Simulation summary

## V3O5F [#2]
r2SCAN+U results
field gradient Vzz (F): -7.95 ×10²¹ V/m²
field gradient's asymmetry (F): 0.57

## Ba3BiHf2O9 [#164]
r²SCAN results
field gradient Vzz (Bi): -1.12 ×10²¹ V/m²
field gradient's asymmetry (Bi): 0.00
quadrupole coupling size (Bi): 11.4 MHz
highest NQR line (Bi): 1.90 MHz
field gradient Vzz (Hf): 1.01 ×10²¹ V/m²
field gradient's asymmetry (Hf): 0.00

## SrCoGe [#129]
r2SCAN+rVV10 results
field gradient Vzz (Sr): -2.41 ×10²¹ V/m²
field gradient's asymmetry (Sr): 0.26
quadrupole coupling size (Sr): 17.8 MHz
highest NQR line (Sr): 2.94 MHz
field gradient Vzz (Co): 1.40 ×10²¹ V/m²
field gradient's asymmetry (Co): 0.96

## La2RuPd [Amm2]
r²SCAN results
field gradient Vzz (Ru): 6.33 ×10²¹ V/m²
field gradient's asymmetry (Ru): 0.87
quadrupole coupling size (Ru): 70.4 MHz
highest NQR line (Ru): 19.0 MHz
field gradient Vzz (Pd): -11.7 ×10²¹ V/m²
field gradient's asymmetry (Pd): 0.38

## YTeO3(NO3) [#64]
r2SCAN+rVV10 results
field gradient Vzz (Te): -50.7 ×10²¹ V/m²
field gradient's asymmetry (Te): 0.31

## LaPdAl [#57]
r²SCAN results
field gradient Vzz (La): -11.8 ×10²¹ V/m²
field gradient's asymmetry (La): 0.75
quadrupole coupling size (La): 58.8 MHz
highest NQR line (La): 11.8 MHz
field gradient Vzz (Pd): 8.77 ×10²¹ V/m²
field gradient's asymmetry (Pd): 0.54

## BaSr2PbS4 [#74]
r2SCAN+rVV10 results
field gradient Vzz (Ba): 1.52 ×10²¹ V/m²
field gradient's asymmetry (Ba): 0.99
quadrupole coupling size (Ba): 8.68 MHz
highest NQR line (Ba): 4.99 MHz
field gradient Vzz (Pb): -1.29 ×10²¹ V/m²
field gradient's asymmetry (Pb): 0.02

## BaMgAg3 [#194]
r²SCAN results
field gradient Vzz (Ba): -2.48 ×10²¹ V/m²
field gradient's asymmetry (Ba): 0.00
quadrupole coupling size (Ba): 14.1 MHz
highest NQR line (Ba): 7.07 MHz
field gradient Vzz (Mg): -0.03 ×10²¹ V/m²
field gradient Vzz (Ag): -9.01 ×10²¹ V/m²

## Sr6Au2N3Cl [P-3m1]
r²SCAN results
field gradient Vzz (Cl): 1.73 ×10²¹ V/m²
field gradient's asymmetry (Cl): 0.00
quadrupole coupling size (Cl): 3.42 MHz
highest NQR line (Cl): 1.71 MHz

## Sc2MgRh5Si2 [P4/mbm]
r²SCAN results
field gradient Vzz (Sc): -2.11 ×10²¹ V/m²
field gradient's asymmetry (Sc): 0.34
quadrupole coupling size (Sc): 11.2 MHz
highest NQR line (Sc): 2.38 MHz
field gradient Vzz (Mg): 0.02 ×10²¹ V/m²
field gradient Vzz (Si): -1.64 ×10²¹ V/m²

## Sc3Mo2Ge4 [#62]
r²SCAN results
field gradient Vzz (Mo): -4.44 ×10²¹ V/m²
field gradient's asymmetry (Mo): 0.84
quadrupole coupling size (Mo): 2.36 MHz
highest NQR line (Mo): 0.641 MHz

## BaPd6As2 [#123]
r²SCAN results
field gradient Vzz (Ba): -8.75 ×10²¹ V/m²
field gradient's asymmetry (Ba): 0.00
quadrupole coupling size (Ba): 49.9 MHz
highest NQR line (Ba): 25.0 MHz
field gradient Vzz (As): 1.34 ×10²¹ V/m²
field gradient's asymmetry (As): 0.00

## Ta3Al [#223]
r²SCAN results
field gradient Vzz (Ta): 22.4 ×10²¹ V/m²
field gradient's asymmetry (Ta): 0.00
quadrupole coupling size (Ta): 1713 MHz
highest NQR line (Ta): 367 MHz
field gradient Vzz (Al): 0.00 ×10²¹ V/m²

## Hf6Fe5Ni [#71]
r²SCAN results
field gradient Vzz (Ni): -4.65 ×10²¹ V/m²
field gradient's asymmetry (Ni): 0.05
quadrupole coupling size (Ni): 18.2 MHz
highest NQR line (Ni): 9.12 MHz

## TiV4Mo5 [#123]
r²SCAN results
field gradient Vzz (Ti): 0.29 ×10²¹ V/m²
field gradient's asymmetry (Ti): 0.00
quadrupole coupling size (Ti): 1.72 MHz
highest NQR line (Ti): 0.368 MHz

## FrScPo2 [#194]
r2SCAN+rVV10 results
field gradient Vzz (Po): -3.14 ×10²¹ V/m²
field gradient's asymmetry (Po): 0.00

## FeNbF6 [#2]
r2SCAN+U results
field gradient Vzz (Fe): 17.8 ×10²¹ V/m²
field gradient's asymmetry (Fe): 0.03
field gradient Vzz (Nb): 12.0 ×10²¹ V/m²
field gradient's asymmetry (Nb): 0.54
quadrupole coupling size (Nb): 93.0 MHz
highest NQR line (Nb): 15.1 MHz

## Pt2RhGe [#123]
r²SCAN results
field gradient Vzz (Rh): -6.73 ×10²¹ V/m²
field gradient's asymmetry (Rh): 0.00
field gradient Vzz (Ge): 2.97 ×10²¹ V/m²
field gradient's asymmetry (Ge): 0.00
quadrupole coupling size (Ge): 14.1 MHz
highest NQR line (Ge): 2.35 MHz

## Zr4CuC2N [#166]
r²SCAN results
field gradient Vzz (N): -0.58 ×10²¹ V/m²
field gradient's asymmetry (N): 0.00
quadrupole coupling size (N): 0.287 MHz
highest NQR line (N): 0.215 MHz

## Cu3TiTe4 [#215]
r2SCAN+rVV10 results
field gradient Vzz (Cu): -1.15 ×10²¹ V/m²
field gradient's asymmetry (Cu): 0.00
quadrupole coupling size (Cu): 6.12 MHz
highest NQR line (Cu): 3.06 MHz
field gradient Vzz (Ti): 0.00 ×10²¹ V/m²
field gradient Vzz (Te): -16.9 ×10²¹ V/m²

## BiInS2 [#166]
r2SCAN+rVV10 results
field gradient Vzz (Bi): 67.6 ×10²¹ V/m²
field gradient's asymmetry (Bi): 0.00
quadrupole coupling size (Bi): 690 MHz
highest NQR line (Bi): 115 MHz
field gradient Vzz (In): -0.21 ×10²¹ V/m²
field gradient's asymmetry (In): 0.00

## RhF6 [#62]
r2SCAN+rVV10 results
field gradient Vzz (Rh): -0.146 ×10²¹ V/m²
field gradient's asymmetry (Rh): 0.95

## CsCr3O8 [Pnma]
r2SCAN+U results
field gradient Vzz (Cs): -1.62 ×10²¹ V/m²
field gradient's asymmetry (Cs): 0.71
quadrupole coupling size (Cs): 0.134 MHz
highest NQR line (Cs): 0.027 MHz

## VMoCr2 [#123]
r²SCAN results
field gradient Vzz (V): 0.03 ×10²¹ V/m²
field gradient Vzz (Mo): -0.05 ×10²¹ V/m²
field gradient's asymmetry (Mo): 0.00
quadrupole coupling size (Mo): 0.028 MHz
highest NQR line (Mo): 0.009 MHz
field gradient Vzz (Cr): -0.12 ×10²¹ V/m²

## CsNdHgSe3 [Cmcm]
r2SCAN+rVV10 results
field gradient Vzz (Cs): 3.97 ×10²¹ V/m²
field gradient's asymmetry (Cs): 0.01
quadrupole coupling size (Cs): 0.329 MHz
highest NQR line (Cs): 0.070 MHz

## Ti5Co [#63]
r²SCAN results
field gradient Vzz (Co): -3.18 ×10²¹ V/m²
field gradient's asymmetry (Co): 0.36
quadrupole coupling size (Co): 32.3 MHz
highest NQR line (Co): 6.83 MHz

## Hf2PTe [#194]
r²SCAN results
field gradient Vzz (Te): 6.48 ×10²¹ V/m²
field gradient's asymmetry (Te): 0.00

## HfTiZn4 [Pmmm]
r²SCAN results
field gradient Vzz (Hf): -31.4 ×10²¹ V/m²
field gradient's asymmetry (Hf): 0.03
quadrupole coupling size (Hf): 2558 MHz
highest NQR line (Hf): 548 MHz
field gradient Vzz (Ti): -5.76 ×10²¹ V/m²
field gradient's asymmetry (Ti): 0.05

## ScIrAl [P-62m]
r²SCAN results
field gradient Vzz (Sc): -1.08 ×10²¹ V/m²
field gradient's asymmetry (Sc): 0.30
quadrupole coupling size (Sc): 5.75 MHz
highest NQR line (Sc): 1.22 MHz
field gradient Vzz (Al): -0.91 ×10²¹ V/m²
field gradient's asymmetry (Al): 0.80

## Sc2RuInC [#123]
r²SCAN results
field gradient Vzz (Sc): -7.19 ×10²¹ V/m²
field gradient's asymmetry (Sc): 0.58
quadrupole coupling size (Sc): 38.3 MHz
highest NQR line (Sc): 7.91 MHz
field gradient Vzz (Ru): -18.3 ×10²¹ V/m²
field gradient's asymmetry (Ru): 0.00

## Li2Pb2US6 [#12]
r2SCAN+rVV10 results
field gradient Vzz (U): 8.23 ×10²¹ V/m²
field gradient's asymmetry (U): 0.21

## Hf3Fe4P4 [#71]
r²SCAN results
field gradient Vzz (Fe): -2.24 ×10²¹ V/m²
field gradient's asymmetry (Fe): 0.02